Calculations on TiSnSe₄ [C2/m, no. 12] with PBE+D3(BJ) yield a V/N of 23.3 Å^3/atom.
With optB88-vdW, we obtain for a neutral germanium-site vacancy (next to 1 Ge and 3 Si) in ordered Si₀.₅Ge₀.₅ [P-3m1, no. 164] (-1.2% biaxial (0001) strain, 32-atom supercell, Si-rich conditions) (remark: doubtful: it includes the strain energy of another functional's geometry) an E_f of 2.35 eV.